AgTlTe(010) surface (space group Pnma, no. 62), thickness t = 7.4 Å by SevenNet-0 (machine-learned potential) (remark: doubtful: the cells may differ in a second way, such as a distortion that only some of them made, so their differences needn't come from the stated change) => surface energy 0.2 J/m^2